bare, unpassivated NiSi(010) (space group No. 62, Pnma setting, b shortest), Cl atom (bonded to Si of the surface) of reacted WOCl4 (split into Cl3OW (on Ni and Si) and Cl (on Si)), adsorbed at an areal density of 0.89/nm² by r2SCAN ΔSCF on r2SCAN+rVV10 geometries (remark: its lab check passed, but had no case like this; the thin slab distorts; the surface is metastable, as it has a lower form; other products may be lower) -> core-level Cl 2p3/2 binding energy (from the Fermi level, calibrated to one measured line) 198.43 eV
TaCl3⁺ formation from gas-phase TaCl3I (e⁻ + TaCl3I → TaCl3⁺ + I + 2e⁻) by PBE0-D3(BJ)//ωB97X-D3(BJ) (remark: not checked against measurements) -> thermochemical threshold energy at 0 K 10.55 eV
alpha-quartz SiO2, As dopant on a Si site next to H at an interstitial site, net magnetization 0 μB (q = +2), 1 μB (q = +1) by HSE (remark: it has rearranged away from the named sites; one charge is never the lowest (negative U); the pair isn't bound at some charges; such values missed their lab check) -> relaxation energy (charge +2, from the geometry of charge +1) 3.35 eV, relaxation energy (charge +1, from the geometry of charge +2) 3.09 eV
Co(0001) slab with adsorbed atomic B by optB88-vdW//rev-vdW-DF2 (remark: the same calculation in rev-vdW-DF2 missed its lab check) -> formation energy (against BH3(g) and H2(g)) -0.33 eV
Pca2_1 HfO2:Sn with 3.12% Sn on the cation sublattice and 1.56% uncompensated O vacancies on the O sublattice, no applied stress, one SQS realization with cell contents Hf31SnO63 by r2SCAN+rVV10 (remark: not checked against measurements) -> calculated band gap (counting any defect levels) 3.20 eV
protonolysis channel of the gas-phase RhCl(CO)2 + (CH3)2NNH2 reaction leading to Rh(CH3N(CH3)NH)(CO)2 + HCl by PW6B95-D3(BJ)//ωB97X-D3(BJ) (remark: the same calculation in ωB97M-V missed its lab check on transition metals' reaction enthalpies) -> reaction enthalpy at 298 K -13.7 kJ/mol
zinc-blende AlAs [F-43m], interstitial Co, with the pure elements as reservoirs by rev-vdW-DF2 with HSE06 band edges (remark: a lower state may be missing; not checked against measurements) -> formation energy with Fermi level in mid gap 1.92 eV, most stable charge with Fermi level in mid gap 1 e
reaction ZrH2(g) → ZrH(g) + H(g) by CCSD(T)//ωB97X-D3(BJ) (remark: not checked against measurements; a ground state's spin is unsure) -> bond dissociation energy at 0 K 3.07 eV
hydroxylated anatase TiO2 (001) slab, 4.7 terminal OH per nm², 0.8 OH per nm² replaced by F, reaction OH(surface) + HF(g) → F(surface) + H2O(g), 1.28 nm² slab cell by rev-vdW-DF2//r2SCAN+rVV10 (remark: not checked against measurements) -> mean reaction energy (from zero up to this coverage) -0.43 eV
gaseous GaI3, name: gallium triiodide by CCSD(T)//ωB97X-D3(BJ) -> vertical ionization energy 9.55 eV
isolated neutral Be–N atom pair, head-on approach along the lowest potential curve found, at the stated c.m. energy by scalar-relativistic CCSD(T) (remark: not checked against measurements) -> distance of closest approach (at 1000 eV) 0.1702 Å, distance of closest approach (at 3000 eV) 0.0837 Å
the reaction Ru(CH2CHCHCH2)(CO)3(g) + H2(g) → Ru(s) + 2 C2H4(g) + 3 CO(g) by rev-vdW-DF2 (remark: this method missed its lab check, putting depositions too far uphill) -> electronic reaction energy 2.71 eV, reaction free energy with each gas at 1 bar (200 °C) 0.38 eV, reaction free energy with each gas at 1 bar (300 °C) -0.09 eV, reaction free energy with each gas at 1 bar (400 °C) -0.55 eV
amorphous HfO2 surface with an OH density of 6.7 nm⁻², reaction O-H* + HfCp2Me2 → O-Hf(C5H5)Me2* + CpH (HfCp2Me2 = bis(cyclopentadienyl)dimethylhafnium) at a full inhibitor layer of (dimethylamino)trimethylsilane (bound by SiMe3(NMe2) + H* → SiC3H9* + C2H7N; 2.5 per nm²), in-plane cell area 1.19 nm² by ωB97M-V//r2SCAN+rVV10 (remark: not checked against measurements; from a constrained structure, not a true saddle; one patch of a glass that a learned potential made) -> transition-state energy (relative to the separated reactants) 1.60 eV, activation barrier (from the adsorbed state) 2.50 eV, shift of the transition-state energy by the inhibitor (inhibited less uninhibited surface, each at its best site) 1.56 eV
InGaZnO4 (amorphous, quench rate = 270 K/ps), Ga atom (bonded to 4 O; 2.55 Å from the defect) at interstitial H (charge -1; as a hydroxyl; nearest metals Zn at 2.4 Å, Ga at 2.4 Å, Ga at 2.5 Å, In at 2.7 Å and Zn at 2.7 Å) by HSE06 on r2SCAN geometries (remark: such values missed their lab check; a learned potential made the glass; the structure isn't a minimum in HSE06; it may ionize in a larger cell; metals trap two of the electrons, and in HSE06 such forms are almost never as stable as charge +1) -> quadrupole coupling C_Q of ⁷¹Ga 17.4 MHz
interstitial H in non-crystalline In-Zn oxide of metal ratio In:Zn = 2:1, Δμ = 0 relative to ½H2, EF = CBM, sample 8 with 168 atoms by HSE06 (relaxed in HSE06) (remark: a learned potential made the glass; not checked against measurements; corrected for the glass's own relaxation) -> formation energy at the most stable site (charge +1) -1.55 eV
C_N at the 180° (21-30) domain wall in wurtzite AlN, kinked IDB*, kink spacing 2½ cells, migrating by kink motion, charge state -1, one defect per 82 Å² of wall by LDA on r2SCAN+rVV10 geometries (remark: not checked against measurements; uncorrected for its images' field, which can attract the wall) -> barrier for the wall to step through the defect (easier direction) 0.825 eV, barrier for the wall to step through the defect (harder direction) 0.825 eV, highest overall climb for the wall to pass the defect (easier direction) 1.039 eV, highest overall climb for the wall to pass the defect (harder direction) 1.049 eV
Si(100)-(2×1):F with one F per dimer atom, etch step F2(g) → F (on a further Si and a further Si) + F (on a further Si), with the surface's Si-Si parted (the first reaction of F2 near the Si-O back bond of (*O)2(*SiF)SiF; O inserted in two of its back bonds), A_cell = 1.18 nm² by transition-state theory on rev-vdW-DF2//r2SCAN+rVV10 (remark: r2SCAN+rVV10 missed its lab check on barriers; another bond may react more easily; the saddle may be that of another motion) -> log10 of the rate of crossing the barrier in s⁻¹ (from the gas at 1 Torr, per free site, 25 °C) 4.4, log10 of the rate of crossing the barrier in s⁻¹ (from the gas at 1 Torr, per free site, 250 °C) 4.1, log10 of the rate of crossing the barrier in s⁻¹ (from the gas at 1 Torr, per free site, 600 °C) 4.0, log10 of the rate constant of crossing the barrier in s⁻¹ (from the adsorbed state, 25 °C) 11.6
NbRh [Pmma], r2SCAN structure, axes b < c < a by HSE -> product ρλ of resistivity and mean free path (constant mean free path, along a) 12.6 ×10⁻¹⁶ Ω m², product ρλ of resistivity and mean free path (constant mean free path, along b) 6.73 ×10⁻¹⁶ Ω m², product ρλ of resistivity and mean free path (constant mean free path, along c) 7.84 ×10⁻¹⁶ Ω m², product ρλ of resistivity and mean free path (constant mean free path, from the conductivity's mean over directions) 8.43 ×10⁻¹⁶ Ω m²
amorphous Al2O3 surface with an OH density of 7.2 nm⁻², full inhibitor layer of butanoic acid (bound by nPrCOOH + OH* → C4H7O2* + H2O), lateral cell area 1.11 nm², 4.5 molecules per square nanometre by r2SCAN+rVV10 (remark: one patch of a glass that a learned potential made; the slab has a lower form) -> diameter of the widest opening once the most weakly held molecule is removed 3.8 Å, fraction of the surface covered by the molecules' van der Waals spheres 0.96, diameter of the widest opening 1.0 Å, mean height of the molecules' top atoms above the surface 4.4 Å
P63mc GaN containing 1.2×10²¹ cm⁻³ of Te_N substitutional defects (2.78% of N sites), periodic neutral impurities, r2SCAN lattice of the undoped host, spin-orbit coupling neglected by TASK on r2SCAN geometries (remark: not checked against measurements) -> band velocity relative to the undoped band's (corrected for the array's band folding, at the Fermi surface) 0.97, spectral weight kept by the unfolded band (at the Fermi surface) 84 %, share of the band on Te (at the Fermi surface) 0.5 %, share of the band on the replaced atom before doping (at the Fermi surface) 1.8 %
amorphous Ru37Ta37N26 with one Ru atom replaced by Au, average over sites by r²SCAN (remark: not checked against measurements; a learned potential made the glass; only 2 sites gave a value; sites were chosen for an easy hop of the host's atom) -> binding energy to a neighbouring Ru vacancy (positive if they attract) 0.01 eV
amorphous In-Ga-O with In:Ga = 1:2, In atom (neighbours O at 2.06, 2.10, 2.18, 2.23, 2.32 and 2.33 Å; nearest metal Ga at 2.98 Å; 5.95 Å from the defect) at an O vacancy (charge +1; the missing O was bonded to 4 Ga; nearest metals Ga at 1.9 Å, Ga at 2.3 Å, Ga at 2.3 Å, Ga at 2.4 Å and Ga at 3.2 Å) by HSE06 on r2SCAN geometries (remark: a learned potential made the glass; this form is never the stable one in HSE06) -> net s spin on the atom (in its PAW sphere) 0.001 electrons, net p spin on the atom (in its PAW sphere) 0.001 electrons, net d spin on the atom (in its PAW sphere) 0.001 electrons
H loss from CH3CHCH* to give CH3CCH* and H* on the N-terminated (10-11) facet of epsilon-TaN by RPBE//rev-vdW-DF2 (remark: not checked against measurements) -> reaction energy (each species adsorbed separately) -0.82 eV
P21/c Hf0.5Zr0.5O2 with 6.25% of the cations replaced by Ho, charge-balanced by O vacancies at 1.56% site concentration, no applied stress, one SQS realization with cell contents Hf15Zr15Ho2O63 by GGA-PBEsol (remark: not checked against measurements) -> mean optical permittivity 5.03